First-principles data

With r2SCAN-D4//ωB97X-D3(BJ), we obtain for gaseous NiH(acac)⁺ (doublet, cation of: (acetylacetonato)hydridonickel) an electronic energy of the S = 3/2 state relative to the S = 1/2 state of 0.61 eV.
With PBE0-D3(BJ) on r2SCAN+rVV10 geometries, we obtain for the reaction Ti-O + H2O → Ti-OH + H-O of one molecule with one Ti-O bond in a-SrTiO₃ (at a representative 1.83 Å Ti–O bond, attacked Ti coordinated by 5 O, leaving O by 2 Ti and 2 Sr at 90°, 94° and 129° to the bond) (remark: not checked against measurements; a learned potential made the glass; other bonds change too; the search is unsure in glasses with a metal) a relative energy ΔE of the reactant complex (free gas + empty glass = 0) of -0.22 eV.
With PBEsol on r2SCAN geometries, we obtain for Zr migration by the vacancy mechanism in ZrB2 (P6/mmm) (self-diffusion) (remark: not checked against measurements; activation energies built on it missed their lab check) a migration barrier within the (001) plane of 6.25 eV and an upper bound on the 3D migration barrier of 8.47 eV.
With rev-vdW-DF2//r2SCAN+rVV10, we obtain for CF adsorbed on Cl-terminated Si(100)-(2×1) with one Cl per dimer atom (undissociated, 0.85 molecules/nm²) (remark: not checked against measurements; the gap nearly closes, so it's sensitive to the cell and method; at best metastable, as a reacted form is lower in r2SCAN+rVV10) an adsorption energy, defined as E(adsorbate/surface) − E(surface) − E(free adsorbate) of -1.12 eV.
With PBEsol at r2SCAN's lattice, we obtain for a nitrogen atom occupying an oxygen lattice site neighboring a carbon atom occupying an oxygen lattice site (N(O)–C(O)) in bixbyite indium oxide (Ia-3, No. 206) (charge state +3, C1 symmetry) a d(C–N) at the defect of 1.300 Å.
With rev-vdW-DF2, we obtain for the reaction Rh(CH2CHCH2)3* → Rh(CH2CHCH2)2* + CH2CHCH2* on Rh(111) (remark: this method missed its lab check; it probably has a faster way to split; the saddle is mainly another motion than the bond's breaking) an activation barrier relative to the adsorbed reactant of 0.46 eV and a TS energy vs. gas-phase reactant of -0.83 eV.
Calculations on a vacant gallium site (Va(Ga)) in β-gallium oxide (C2/m, No. 12) (charge -2, spin 1/2, on the Ga site with 4 O at a mean 1.84 Å, about Cs symmetry, nucleus: Ga with 6 O at 1.87 to 2.21 Å, part of the defect, 6.55 Å from the atom with the most spin) with HSE06 hybrid DFT (remark: the state is in doubt) yield a ⁶⁹Ga nuclear quadrupole coupling eQV_zz/h of -38.0 MHz, a η of 0.62 and a ∫(ρ↑ − ρ↓) dV over the atom's Voronoi cell of 0.000 electrons.
With r2SCAN meta-GGA, we obtain for Ir at an Ti site in a-TiSi (average over sites) (remark: a learned potential made the glass) a q_Bader(Ir) of -1.77 e, a Bader atomic volume of Ir of 22.2 Å3, a local magnetic moment of Ir of 0.0 μ_B and a distance between Ir and the closest atom of 2.39 Å.
With r2SCAN+rVV10, we obtain for V grown pseudomorphically on Fe(110) (3 ML thick) a Φ of 5.25 eV, a shortest distance between the first layer and substrate Fe atoms of 2.51 Å, a Bader partial charge per atom in the first layer of 0.24 e, a magnitude of the Hirshfeld spin population N↑ − N↓ per atom in the top layer of 0.12 μ_B and a first moment of the top layer's d-projected DOS relative to EF of 0.86 eV.
With LAK on r2SCAN geometries, we obtain for an O atom (bonded to 2 Ga and 1 Zn at 1.84 to 1.91 Å) in amorphous InGaZnO₄ generated with a cooling rate of 270 K/ps (pristine structure from quench run 3) (remark: such values missed their lab check; a learned potential made the glass) a ¹⁷O quadrupolar coupling constant C_Q of 4.25 MHz.
Calculations on gaseous WCl2(OH) (name: dichloro(hydroxo)tungsten) with B2GP-PLYP-D3(BJ)//ωB97X-D3(BJ) (remark: the doublet is spin-contaminated, so the true gap may differ much) yield a ΔEel(quartet → doublet) of 0.40 eV.
Calculations on Ir₂Si (Pnma, No. 62) (crystal structure from r2SCAN, cell edges b, a, c in order of increasing length) with HSE06 hybrid DFT yield a ballistic-limit conductance per cross-sectional area, current crossing the (111) plane of 0.421 ×10¹⁵ S/m².
With LDA on r2SCAN+rVV10 geometries, we obtain for a free-standing (001) film of 8 cation layers cut from polar orthorhombic (Pca21) ZrO2 (polar axis c, with 2 × (O replaced by 2 F) on each face per 27 Å² cell, faces named by its polarization as cut) (remark: not checked against measurements; the film left that phase as it relaxed, and what it became depends on the search) an excess energy normalised to surface area, averaged over both sides, taking the crystal and free HF and H₂O at 0 K as zero of -1.618 J/m2, a ΔE vs. bulk m-phase (P21/c) and free HF and H₂O at 0 K of -296.8 meV per cation and an electron potential energy in vacuum outside the positive polar surface minus that outside the negative one of 0.00 eV.
Calculations on the bimolecular gas-phase exchange SiH₂I₂ + Al(CH₃)₃ → SiHI₂CH₃ + AlH(CH₃)₂ with transition-state theory with Eckart tunneling on r2SCAN-D4//ωB97X-D3(BJ) (remark: not checked against measurements) yield a log₁₀ of the second-order rate constant (cm³ molecule⁻¹ s⁻¹) in the infinite-pressure limit at 100 °C of -23.4, a log₁₀ of the second-order rate constant (cm³ molecule⁻¹ s⁻¹) in the infinite-pressure limit at 200 °C of -21.7, a log₁₀ of the second-order rate constant (cm³ molecule⁻¹ s⁻¹) in the infinite-pressure limit at 300 °C of -20.6 and a log₁₀ of the second-order rate constant (cm³ molecule⁻¹ s⁻¹) in the infinite-pressure limit at 400 °C of -19.8.
Calculations on layered hexagonal GaN alloyed with Sc (8.33% of the cation sublattice), flat layers imposed (on a wurtzite-phase (0001) template at -1% epitaxial strain, single quasirandom Ga₄₄Sc₄N₄₈ supercell) with r2SCAN+rVV10 yield a volume/cation of 22.46 Å3, a c/a ratio of 1.623 and a half the trace of the in-plane stress tensor (tensile positive) of -24.5 GPa.
Calculations on initially bare anatase TiO2(101), after adsorbing 5.2 HBr per nm² (1.16 nm² cell) with r2SCAN+rVV10 (remark: from a provisional projection) yield a back-bond strength as mean ICOHP before modification, O–Ti bonds that stay intact at surface O bonding to 1 added H of -5.92 eV and a mean ICOHP per intact O–Ti back bond in the modified surface, surface O carrying 1 added H of -3.83 eV.
Calculations on the gas-phase dissociative electron attachment e⁻ + Ni(dmamp) → Ni + dmamp⁻ (dmamp: 1-dimethylamino-2-methyl-2-propoxo) with r2SCAN-D4//ωB97X-D3(BJ) (remark: not checked against measurements; the double hybrid and the other functionals disagree; an electronic state is unsure) yield a minimum energy thermochemically required for the reaction at 0 K of 1.85 eV.
Calculations on the scission of the Si-N bond of Si(NHSiH₃)₂F-NHSiH₃ (a Si3N4 model cluster) by HF₂⁻ in aqueous solution (1 M etchant, 3 more waters treated explicitly, associative channel) with ωB97M-V/SMD//B3LYP-D4 (remark: this method missed its lab check; ωB97M-V's Si-N barriers are far below those from measured etch rates) yield a gas-phase electronic energy term in the Gibbs free energy barrier ΔG‡ at 25 °C of -104.3 kJ mol⁻¹, an implicit-solvent correction to the activation free energy at 25 °C of 83.4 kJ mol⁻¹, a ZPE contribution to ΔG‡ at 25 °C of 7.2 kJ mol⁻¹, a thermal enthalpy contribution to the Gibbs free energy of activation at 25 °C of 1.3 kJ mol⁻¹ and an entropy term (-TΔS) of the free energy barrier at 25 °C of 49.8 kJ mol⁻¹.
With r2SCAN+rVV10, we obtain for AlN (wurtzite), Be content 12.5% and Sn content 12.5% of cation sites (fully relaxed, single Al₃₆Be₆Sn₆N₄₈ SQS) (remark: this method missed its lab check) an ε∞,⊥ of 4.63 and a high-frequency relative permittivity ε∞ along c of 4.88.
With r2SCAN ΔSCF on r2SCAN+rVV10 geometries, we obtain for a surface Ti atom (bonded to 5 N, and to 2 C of the adsorbate; 0.1 Å below the adsorbate-free surface's top heavy atom) beside intact adsorbed C2H4 on clean TiN(100) surface (coverage = 0.86/nm2) (remark: its lab check passed, but had no case like this) a Ti 2p3/2 core-level shift with respect to the substrate line of 0.06 eV, an initial-state contribution to the Ti 2p3/2 core-level shift relative to the substrate peak of 0.15 eV and a ΔBE_final(Ti 2p3/2) vs. substrate peak of -0.09 eV.
With LAK on r2SCAN geometries, we obtain for an In atom (bonded to 6 O at 2.07 to 2.44 Å) in amorphous In-Ga-Zn oxide (In:Ga:Zn = 2:2:1) (defect-free, quenched sample 4) (remark: such values missed their lab check, which had only other elements; a learned potential made the glass) a ¹¹⁵In quadrupole coupling C_Q (eQV_zz/h) of 374 MHz.
With r2SCAN+rVV10, we obtain for the reaction O-H* + Ru(tmm)(CO)3 → O-Ru(CO)3(tmm·H)* (Ru(tmm)(CO)3 = tricarbonyl(trimethylenemethane)ruthenium) at a full inhibitor layer of (dimethylamino)trimethylsilane (bound by SiMe3(NMe2) + H* → SiC3H9* + C2H7N; 2.7 per nm²) on model native oxide of W: a-WO₃, 4.1 OH nm⁻² (supercell area of 1.46 nm²) (remark: not checked against measurements; a higher saddle may lie on the way; one patch of a glass that a learned potential made) an apparent activation energy relative to the separated reactants of 2.42 eV, a surface reaction barrier starting from the adsorbed state of 2.89 eV and an inhibitor-induced shift in transition-state energy (inhibited minus uninhibited surface, each at its best site) of 2.20 eV.
Calculations on wz-AlN with V_N at the 180° DW on (21-30) (kinked IDB* (one kink per 2½ cells) advancing by kink motion, +4% biaxial strain in the plane normal to the polar axis, defect charge +1, wall area per defect 83 Å²) with r2SCAN on r2SCAN+rVV10 geometries (remark: not checked against measurements; uncorrected for its images' field, which can attract the wall) yield a domain-wall step barrier through the defect, easier direction of 0.430 eV, an energy barrier for the domain wall to step through the defect in the harder direction of 0.433 eV, an overall migration barrier of the domain wall past the defect in the easier direction of 0.835 eV and a ΔE_barrier for the DW to pass the defect, overall, harder direction of 0.859 eV.
With RPBE//rev-vdW-DF2, we obtain for the reaction SiH2Cl* → SiHCl* + H* on Mo(110) (remark: not checked against measurements) a surface reaction energy ΔE, each adsorbate in its own cell of -0.41 eV.